Task: estimate the LAK result for PtNi5Sn2 in I4/mmm.
Answer: formation energy -0.09 eV/atom

Task: estimate the r²SCAN+D3(BJ) result for GaAlS3 in Cc (remark: doubtful: it includes the strain energy of another functional's geometry).
Answer: formation energy -1.10 eV/atom

Task: estimate the PBEsol result for MgCd3S2Se2 in R3m.
Answer: formation energy -0.78 eV/atom

Q: What does rev-vdW-DF2 give for WV2B6 in P6/mmm (remark: doubtful: it includes the strain energy of another functional's geometry)?
A: The formation energy is -0.55 eV/atom.

Q: What does AM05 give for AuIn2Ga in R3m?
A: The formation energy is -0.07 eV/atom.

Task: estimate the LDA result for NaZnCdAlSe3S in P1.
Answer: formation energy -0.84 eV/atom

Task: estimate the PBEsol result for Zr4Cd in I4/mmm.
Answer: formation energy -0.08 eV/atom

Q: What does r2SCAN give for Zr3MoRu2Si3 in Amm2?
A: The formation energy is -0.93 eV/atom.

Task: estimate the r2SCAN result for Cd3Pt4Hg in I4/mmm.
Answer: formation energy -0.31 eV/atom

Q: What does PBEsol give for yttrium hafnate in C2/m?
A: The formation energy is -3.51 eV/atom.

Q: What does PET-OMAD-S (machine-learned potential) give for Lu3GeSe2 in Immm?
A: The formation energy is -1.38 eV/atom.

Task: estimate the MACE-MPA-0 (machine-learned potential) result for Ba2SnSbO6 in Fm-3m.
Answer: formation energy -2.24 eV/atom

Task: estimate the PET-OMat-S (machine-learned potential) result for NaLiBe2Bi2 in P-3m1.
Answer: formation energy -0.01 eV/atom

Task: estimate the PBEsol result for K2AgF3 in Immm.
Answer: formation energy -2.08 eV/atom

Task: estimate the r2SCAN result for PbSn4Se5 in C2/m.
Answer: formation energy -0.46 eV/atom

Q: What does HSE06 give for Ba2Nb2Se2OF2 in I4/mmm?
A: The formation energy is -2.34 eV/atom.

Q: What does SG4 give for Cs2Na2ZrS3Se in P1 (remark: doubtful: it includes the strain energy of another functional's geometry)?
A: The formation energy is -1.25 eV/atom.

Task: estimate the PBEsol result for LuMg5Pd3Zn3 in Imm2.
Answer: formation energy -0.42 eV/atom

Q: What does LAK give for Ba2CdO3 in P-3m1?
A: The formation energy is -2.26 eV/atom.

Task: estimate the SCAN+rVV10 result for Sr2SbI in R-3m.
Answer: formation energy -1.59 eV/atom

Task: estimate the AM05 result for In2Ga4PAs5 in Pmm2.
Answer: formation energy -0.29 eV/atom

Task: estimate the r2SCAN result for ScTiZn in P4/nmm.
Answer: formation energy -0.22 eV/atom

Task: estimate the RPA@r²SCAN result for CaP2 in P21/m (remark: doubtful: it includes the strain energy of another functional's geometry).
Answer: formation energy -0.76 eV/atom

Task: estimate the LDA result for TiTaWMo in Pmmm (remark: doubtful: it includes the strain energy of another functional's geometry).
Answer: formation energy -0.05 eV/atom

Task: estimate the r2SCAN result for Ca2PtGaO6 in R-3.
Answer: formation energy -2.03 eV/atom

Q: What does r2SCAN give for Rb2TiF4Cl2 in C2/m?
A: The formation energy is -3.04 eV/atom.

Task: estimate the r2SCAN result for Ca2Pt3Sb in R-3m.
Answer: formation energy -0.97 eV/atom

Task: estimate the BEEF-vdW result for TaWGe in P4/nmm.
Answer: formation energy 0.02 eV/atom

Task: estimate the MACE-MPA-0 (machine-learned potential) result for NaCdAs in F-43m.
Answer: formation energy -0.36 eV/atom

Task: estimate the PET-OMat-S (machine-learned potential) result for MgZn3Se4 in P3m1.
Answer: formation energy -0.84 eV/atom

Q: What does r²SCAN-L give for Mo3B4 in Immm?
A: The formation energy is -0.38 eV/atom.

Task: estimate the HSE06 result for Cd2Pb2SeS3 in C2.
Answer: formation energy -0.58 eV/atom